1. (10$\bar{1}$4)-oriented BiInTe$_{2}$ surface (R$\bar{3}$m, rhombohedral): r2SCAN+rVV10 surface energy γ 0.4 J/m²
2. (210)-oriented Hf$_{3}$Si$_{2}$ surface (P4/mbm, tetragonal): r2SCAN+rVV10 surface energy γ 2.6 J/m²
3. (010)-oriented BaSnI$_{4}$ surface (P2/c, monoclinic): r²SCAN surface energy γ 0.1 J/m²
4. (113)-oriented SrMg$_{2}$UN$_{4}$ surface (Fmm2, orthorhombic): r²SCAN (remark: may be polar) surface energy γ 1.2 J/m²
5. (100)-oriented strontium digermanide surface (Pnma, orthorhombic): r²SCAN surface energy γ 0.5 J/m²
6. (102)-oriented ordered Mg$_{0.25}$Zn$_{0.75}$Te surface (I$\bar{4}$2m, tetragonal): r²SCAN surface energy γ 0.3 J/m²
7. (102)-oriented CuCrSnS$_{4}$ surface (P4$_{1}$22, tetragonal): r²SCAN surface energy γ 0.7 J/m²
8. (21$\bar{3}$1)-oriented Hf$_{3}$O surface (R$\bar{3}$c, rhombohedral): PBEsol surface energy γ 2.2 J/m²
9. CuPN2 (I-42d), (112) surface: r2SCAN+rVV10 (remark: may be polar) surface energy γ 1.9 J/m²
10. HfNi2ZnAl4 (I4/mmm), (116) surface, no spin: r²SCAN surface energy γ 1.9 J/m²
11. (310)-oriented Zr$_{3}$Al$_{2}$N surface (P4$_{1}$32, cubic): r²SCAN surface energy γ 1.9 J/m²
12. Cu2InGaTe4 (I-4), (101) surface: r²SCAN surface energy γ 0.4 J/m²
13. (10$\bar{1}$4)-oriented Rb$_{3}$Ga$_{2}$As$_{2}$ surface (R$\bar{3}$m, rhombohedral): r2SCAN+rVV10 surface energy γ 0.2 J/m²
14. (11$\bar{2}$0)-oriented ordered MoSe$_{0.5}$S$_{1.5}$ surface (P3m1, trigonal): r2SCAN+rVV10 surface energy γ 2.0 J/m²
15. (130)-oriented Cd$_{2}$ZnTe$_{3}$ surface (Imm2, orthorhombic): r2SCAN+rVV10 surface energy γ 0.5 J/m²
16. (551)-oriented cesium hexafluorogermanate surface (Fm$\bar{3}$m, cubic): r²SCAN surface energy γ 0.2 J/m²